Calculated properties

Task: estimate the DD-RSH-CAM result for interstitial C in zinc-blende ZnS in F-43m.
Answer: nearest-neighbour C–S distance, charge state +4 1.70 Å, nearest-neighbour C–S distance, charge state +3 1.74 Å, nearest-neighbour C–S distance, charge state +2 1.69 Å, nearest-neighbour C–S distance, charge state +1 1.58 Å, nearest-neighbour C–S distance, charge state 0 1.65 Å and nearest-neighbour C–S distance, charge state -1 1.70 Å

Task: estimate the DD-RSH-CAM result for a C interstitial in Ge4SeS3 in P-1, #2 (an ordered alloy).
Answer: nearest-neighbour C–S distance, charge state +2 1.78 Å, nearest-neighbour C–S distance, charge state +1 1.76 Å, nearest-neighbour C–S distance, charge state 0 1.77 Å and nearest-neighbour C–S distance, charge state -2 1.75 Å